r2SCAN+D3(BJ)-ATM predicts that a Sb atom occupying a Te lattice site in Pt2S2SeTe (space group #6) (site fraction 1/8) (remark: doubtful: it includes the strain energy of another functional's geometry) has a ΔE_sub of -0.18 eV.

DFT-PBEsol gives a Ge atom occupying a Si lattice site in A15 trimolybdenum silicide (space group #223) (site fraction 1/8) a ΔE_sub of 0.64 eV.

PET-MAD-S 1.6 (machine-learned potential) predicts that an As atom occupying a C lattice site in Si2CGe (space group #156) (site fraction 1/9) has a ΔE_sub of -0.58 eV.

r2SCAN+rVV10 gives Y substituting for Zr in Hf3ZrO8 (space group P-42m) (1 in 4) (remark: doubtful: it includes the strain energy of another functional's geometry) a ΔE_sub of 2.60 eV.

vdW-DF-cx gives Bi on a lattice site in bcc indium (site fraction 1/32) (remark: doubtful: it includes the strain energy of another functional's geometry) a ΔE_sub of 0.02 eV.

PET-MAD-S 1.6 (machine-learned potential) predicts that Cl substituting for Se (site 3 of 4) in PtSSe (space group P3m1) (1 in 12) (remark: doubtful: it includes the strain energy of another functional's geometry) has a ΔE_sub of 0.25 eV.

optB88-vdW gives an I atom occupying a Te lattice site in PbSnSe2Te (space group #160) (site fraction 1/7) (remark: doubtful: it includes the strain energy of another functional's geometry) a ΔE_sub of -1.15 eV.

r2SCAN+D4+SOC predicts that a Cd atom occupying an Al lattice site in ordered Al0.25In0.75As (space group #215) (site fraction 1/4) (remark: doubtful: it includes the strain energy of another functional's geometry) has a ΔE_sub of 1.34 eV.

DFT-r2SCAN gives a Hg atom occupying an Al lattice site in GaAlInP3 (space group #156) (site fraction 1/4) a ΔE_sub of 2.52 eV.

PBE+D3(BJ) gives a Bi atom occupying a Hf lattice site in hafnium ditelluride (space group #164) (site fraction 1/9) a ΔE_sub of 2.54 eV.

DFT-PBEsol predicts that a Sb atom occupying a Ge lattice site in SiGe2N4 (space group #122) (site fraction 1/8) (remark: doubtful) has a ΔE_sub of 3.35 eV.

MS2 predicts that a B atom occupying a C lattice site in 3C-silicon carbide (space group #216) (site fraction 1/27) (remark: doubtful: it includes the strain energy of another functional's geometry) has a ΔE_sub of 2.50 eV.